Task: estimate the B3LYP-D4/C-PCM with no outer waters result for [NbCl5(H2O)] in water (oct., spin mult. 1).
Answer: minimum Nb–Cl bond length 2.292 Å, longest Nb–Cl bond length 2.360 Å and Nb–O(water) bond distance 2.220 Å